Calculated properties

When an O atom (bonded to 2 In and 1 Ga; 3.08 Å from the defect) at interstitial H (charge +1; as a hydroxyl; nearest metals Ga at 2.5 Å, In at 2.6 Å, In at 2.8 Å, Zn at 2.8 Å and Ga at 2.8 Å) in amorphous InGaZnO4 is calculated with HSE06 on r2SCAN geometries (remark: such values missed their lab check; a learned potential made the glass; the sign means little, as η is near 1), the nuclear quadrupole coupling constant C_Q of ¹⁷O is -5.29 MHz.